Simulation summary

Formula, Space group, System, Functional, Remark, Formation energy [eV]
CaBe2Ge2-type Ir2YSi2, -, "neutral yttrium antisite on the iridium site (5-fold site), relative to the pure elements, supercell of 30 atoms", GGA-PBEsol, -, 3.55
Ir2HfSc2, P-3m1, "neutral interstitial boron, relative to the pure elements, supercell of 45 atoms", PET-OMAD-S (machine-learned potential), -, 0.96
BaIn4Sb2, C2/m, "neutral In vacancy (6-fold site), 28-atom cell, from the pure elements", GGA-PBEsol, -, 0.59
W3VS5Se3, Pm, "neutral W-on-Se antisite (site 3 of 3), 24-atom cell, from the pure elements", r²SCAN+rVV10+SOC, doubtful: it includes the strain energy of another functional's geometry, 4.41
W3VS7Se, P3m1, "neutral W vacancy (site 3 of 3), 36-atom cell, from the pure elements", r²SCAN+D3(BJ), -, 5.67
Pt6Ca3B2Si, C2/m, "neutral native boron interstitial, relative to the pure elements, supercell of 36 atoms", HSE, doubtful: it includes the strain energy of another functional's geometry, 2.32
Al4NAs3, C2, "neutral native aluminum interstitial, relative to the pure elements, supercell of 48 atoms", GGA-PBEsol, -, -0.51
Al5PSb4, I-4, "neutral aluminum vacancy defect (next to 4 Sb), relative to the pure elements, supercell of 40 atoms", r²SCAN, doubtful, 3.13
Y2MnS4, Cmc21, "neutral S vacancy (site 3 of 4), 28-atom cell, from the pure elements", GAM, not the ground state; doubtful: it includes the strain energy of another functional's geometry, 3.63
Y2ScGaN4, C2/m, "neutral H interstitial, 32-atom cell, from the pure elements", HSE, doubtful: it includes the strain energy of another functional's geometry, 0.52
Hf6N5, C2/m, "neutral N vacancy (site 2 of 3), 33-atom cell, N-rich", GGA-PBEsol, -, 3.69
Ni5AgTe8, I-4m2, "neutral silver antisite on the tellurium site (next to 4 Ni), relative to the pure elements, supercell of 28 atoms", GGA-PBEsol, -, 1.68
Sn2Ge3, I4_1, "neutral germanium vacancy defect (next to 2 Ge and 2 Sn), in the tin-rich limit, using a cell of 30 atoms", TPSS, doubtful: it includes the strain energy of another functional's geometry, 1.16
Sb3AsS6, -, "neutral arsenic vacancy defect in a sheet, relative to the pure elements, supercell of 40 atoms", HSE, doubtful: it includes the strain energy of another functional's geometry, 1.41
Mg3Y3IrZn2, P31m, "neutral C interstitial, 27-atom cell, from the pure elements", r²SCAN+SOC, doubtful: it includes the strain energy of another functional's geometry, 0.11
Al2Mn3B2, Cmmm, "neutral aluminum antisite on the manganese site (6-fold site), relative to the pure elements, supercell of 35 atoms", GGA-PBEsol, -, 2.23
FeTiBa2O6, Fm-3m, "neutral titanium vacancy defect, relative to the pure elements, supercell of 40 atoms", GGA-PBEsol, -, 9.79
Heusler InAu2Zr, Fm-3m, "neutral indium vacancy defect, relative to the pure elements, supercell of 32 atoms", MACE-MPA-0 (machine-learned potential), -, 0.91
K2SnHfSe4, P2/m, "neutral K vacancy (site 2 of 2), 32-atom cell, from the pure elements", GGA-PBEsol, doubtful, 1.56
In2CuPd5, Pbam, "neutral indium vacancy defect, relative to the pure elements, supercell of 32 atoms", PET-OMat-S (machine-learned potential), -, 2.86
In2PdPtBa, P4/nmm, "neutral palladium vacancy defect, relative to the pure elements, supercell of 30 atoms", MACE-MPA-0 (machine-learned potential), -, 0.95
Bi2K2RbCs3, P3m1, "neutral interstitial fluorine, relative to the pure elements, supercell of 32 atoms", GGA-PBEsol, -, -4.38
Ga3Al2PAs4, P1, "neutral As vacancy (site 1 of 4), 30-atom cell, from the pure elements", GGA-PBEsol, doubtful, 3.59
Sc8As3PTe3, R-3m, "neutral arsenic antisite on the tellurium site, relative to the pure elements, supercell of 30 atoms", vdW-DF3-opt1, doubtful: it includes the strain energy of another functional's geometry, -0.09